DFT results

Compound, Space group, Functional, Computed band-gap energy [eV]
LaCu₂AsP, Cmmm, r2SCAN, 0.00
InAl₄PSb₄, I4̄, PBEsol, 1.15
BiSb₃P₄Te₄, P1, HSE06+D3(BJ), 0.55
Zr₄MnCu, P4/mmm, r2SCAN, 0.00